Simulation summary

DD-PBE0 run on substitutional F at the O site in a-InGaZnO with In:Ga:Zn = 3:2:1, nearest neighbors of the original O atom: Ga (1.89 Å), Zn (1.94 Å), In (2.18 Å), In (2.49 Å) (remark: a learned potential made the glass; not checked against measurements; one site in one model) finished: energy of reaction of ½F2 with the oxygen vacancy of charge 0 to give a filled site of charge +1 (Fermi level at the bottom of the conduction band, negative if energetically favourable) = -4.34 eV, energy of reaction of ½F2 with the oxygen vacancy of charge +2 to give a filled site of charge +1 (Fermi level at the bottom of the conduction band, negative if energetically favourable) = -5.11 eV
r2SCAN + T-matrix and Boltzmann transport run on zinc-blende Ge0.5Si0.5 in F-43m, Bi on the Si site, ordered host, 1×10²⁰ defects per cm³ in charge state +1, excluding free-carrier scattering (remark: this method missed its lab check on dopants that give free carriers; the real, disordered material conducts heat much less well) finished: average rate of phonon scattering by defects at 0.5 THz = 0.071 ns⁻¹, average rate of phonon scattering by defects at 1 THz = 2.0 ns⁻¹, average rate of phonon scattering by defects at 1.5 THz = 56 ns⁻¹, average rate of phonon scattering by defects at 2 THz = 190 ns⁻¹, average rate of phonon scattering by defects at 3 THz = 53 ns⁻¹, average rate of phonon scattering by defects at 4 THz = 51 ns⁻¹
r2SCAN+rVV10 run on slab of Si(110) whose top-layer atoms are each capped with one H, etch step (*Si)(*SiH)2SiH + HCl(g) → (*SiH)2SiHCl + *SiH (HCl breaking the Si-Si back bond), computational cell spanning 1.25 nm² in the surface plane finished: ZPE correction to the activation energy from the adsorbed state = -0.06 eV, zero-point vibrational energy (ZPVE) contribution to the transition state energy relative to isolated reactants = -0.05 eV, ΔZPE for reactant adsorption = 0.01 eV, ΔZPE_rxn (separated reactants → product) = 0.06 eV
transition-state theory on r2SCAN-D4//PBE0-D3(BJ) run on gas-phase reaction Rh(MeCp)(C2H4)2 + NH3 → Rh(NH2)(C2H4)2 + MeCpH (remark: not checked against measurements; the saddle lies below the separated products; the barrier from the reactants' complex may be much higher) finished: log10(k′/s⁻¹), with k′ the pseudo-first-order rate constant at 100 Pa co-reactant and 200 °C = -13.7, log10(k′/s⁻¹), with k′ the pseudo-first-order rate constant at 100 Pa co-reactant and 300 °C = -11.0, log10(k′/s⁻¹), with k′ the pseudo-first-order rate constant at 100 Pa co-reactant and 400 °C = -9.0
rev-vdW-DF2 run on aniline adsorbed on bare RuO2(110), coverage 0.85 per nm², intact finished: min. d(N–Ru), adsorbate N to surface Ru = 2.20 Å
r2SCAN + SOC run on Sn3Pd in Cmce, crystal structure from r²SCAN, cell edges b, c, a in order of increasing length finished: specific Sharvin conductance, (111) plane = 0.380 ×10¹⁵ S/m²
detailed balance with unit sticking on optB88-vdW//rev-vdW-DF2 run on CH3CH2CH3 adsorbed on Ru(10-15) (remark: the same calculation in rev-vdW-DF2 missed its lab check on binding energies) finished: log10 k_des(200 °C) in s⁻¹ = 9.1, log10 k_des(300 °C) in s⁻¹ = 10.3, log10 k_des(400 °C) in s⁻¹ = 11.1
B2GP-PLYP-D3(BJ)//ωB97X-D3(BJ) run on gaseous WO(OH)2, name: dihydroxooxotungsten (remark: not checked against measurements) finished: vertical IE = 7.95 eV, AIE = 7.80 eV, vertical electron affinity (VEA) = 0.14 eV, adiabatic electron affinity (EA_a) = 0.84 eV, VDE of the anion = 1.50 eV
HSE06 on r2SCAN geometries run on amorphous phase of In-Ga-Zn-O with 1:2:1 cation stoichiometry, O atom (bonded to 2 In, 1 Ga and 1 Zn; 2.77 Å from the defect) at an O vacancy holding one H (charge +1; as H on metal; the missing O was bonded to 2 In and 1 Ga; nearest metals In at 2.0 Å, In at 2.1 Å, Ga at 3.0 Å, In at 3.3 Å and Zn at 3.3 Å) (remark: such values missed their lab check; a learned potential made the glass) finished: electric quadrupole coupling constant C_Q of the O-17 nucleus = -2.42 MHz
LAK on r2SCAN geometries run on 3C-SiC (F-43m) with Al on 6.25% of the C sites (3.0×10²¹ cm⁻³), periodic array of neutral dopants, at the undoped r2SCAN lattice, no spin-orbit coupling (remark: not checked against measurements; its carriers are neither clearly free nor bound; the valence band edge is ill-defined) finished: theoretical mean energy of the lowest minority-spin impurity band in the gap (above the valence band edge) = 1.07 eV, theoretical bottom of the lowest minority-spin impurity band in the gap (above the valence band edge) = 0.88 eV, theoretical top of the lowest minority-spin impurity band in the gap (above the valence band edge) = 1.73 eV, occupancy of the lowest minority-spin impurity band in the band gap = 96 %, share on Al of the lowest minority-spin impurity band in the gap = 22 %, proportion of the lowest in-gap impurity band localised on the neighbours of Al (minority spin) = 34 %
HSE06 on r2SCAN geometries run on carborundum in P63mc, C interstitial at the C-core 30° basal Shockley partial dislocation, 4H polytype, Burgers vector 1/3⟨1-100⟩, line along ⟨11-20⟩, glide plane (0001), core structure: glide set, with its core atoms paired along the line, one defect per 12.3 Å of line (remark: the same calculation in r2SCAN missed its lab check in Si; the core shifts or is rebuilt, so it depends on the defects' spacing) finished: defect–dislocation interaction energy, attraction counted as positive, Fermi energy 0.46 eV above the valence band edge = 4.10 eV, defect–dislocation interaction energy, attraction counted as positive, Fermi energy 2.39 eV above the valence band edge = 4.82 eV
r2SCAN run on α-aluminium oxide in R-3c, vacancy on the O sublattice adjacent to Zn on the Al site, q = -1 finished: O Bader charge (mean of 2 atoms, 2.8 Å from defect centre) = -1.69 e, O Bader charge (mean of 2 atoms, 3.0 Å from defect centre) = -1.70 e, Bader atomic charge at a single O site (distance to defect centre: 3.1 Å) = -1.71 e, O Bader charge (mean of 2 atoms, 3.3 Å from defect centre) = -1.67 e, Bader atomic charge at a single Al site (distance to defect centre: 3.4 Å) = 2.53 e, Bader atomic charge at a single Al site (distance to defect centre: 3.8 Å) = 2.52 e